Computed values

r2SCAN predicts that AlN:Y (33.3 cat%), layered hexagonal structure with the layers fixed flat (εxx = εyy = -2% referred to the wurtzite phase's (0001) plane, one SQS realization, Al32Y16N48) (remark: not checked against measurements) has a ΔE relative to the wurtzite film of 436.1 meV per formula unit.

PBEsol gives Mg-Hf co-doped h-BN-like AlN (8.33% Mg, 8.33% Hf of cation sites), constrained to be planar (εxx = εyy = +3% referred to the wurtzite phase's (0001) plane, one SQS realization, Al40Mg4Hf4N48) (remark: not checked against measurements) a ΔE relative to the wurtzite film of 105.8 meV per formula unit.

HSE06 on r2SCAN+rVV10 geometries predicts that Ca-Si co-doped h-BN-like AlN (16.7% Ca, 16.7% Si of cation sites), constrained to be planar (εxx = εyy = +2% referred to the wurtzite phase's (0001) plane, one SQS realization, Al32Ca8Si8N48) (remark: not checked against measurements) has a ΔE relative to the wurtzite film of 368.9 meV per formula unit.